DFT results

the product complex of the gas-phase protolysis RhCp(CO)2 + HI → RhI(CO)2 + CpH, singlet; PBE0-D3(BJ)//ωB97X-D3(BJ) (remark: not checked against measurements); H − H(separated reactants) at 298 K -50.5 kJ/mol
gas-phase MoBr4 + AlH(CH3)2 ligand-exchange product complex before dissociation into MoHBr3 and Al(CH3)2Br, triplet; PBE0-D3(BJ)//ωB97X-D3(BJ) (remark: not checked against measurements); H − H(separated reactants) at 298 K -133.3 kJ/mol